Within r²SCAN, orthorhombic VZn<sub>2</sub>N<sub>3</sub> [Cmc2<sub>1</sub>] (at a temperature of 600 K) is found to have a median MFP of heat-carrying phonons of 120 nm, a median speed of heat-carrying phonons of 3.3 km s⁻¹ and a median relaxation time τ of the heat carriers of 26 ps.
Within r2SCAN+rVV10, hexagonal CoK<sub>6</sub>Se<sub>4</sub> [P6<sub>3</sub>mc] (at a temperature of 300 K) is found to have a median MFP of heat-carrying phonons of 18 nm, a median speed of heat-carrying phonons of 1.7 km s⁻¹ and a median relaxation time τ of the heat carriers of 10 ps.
Within r2SCAN+rVV10, trigonal Ga<sub>2</sub>Mn<sub>2</sub>S<sub>5</sub> [P-3m1] (at a temperature of 300 K) is found to have a median MFP of heat-carrying phonons of 28 nm, a median speed of heat-carrying phonons of 2.5 km s⁻¹ and a median relaxation time τ of the heat carriers of 9.3 ps.
cubic ordered Sn<sub>0.125</sub>Ge<sub>0.875</sub> [P-43m] (at a temperature of 600 K) was studied in r²SCAN, where its median MFP of heat-carrying phonons equals 130 nm, its median speed of heat-carrying phonons equals 2.6 km s⁻¹ and its median relaxation time τ of the heat carriers equals 49 ps.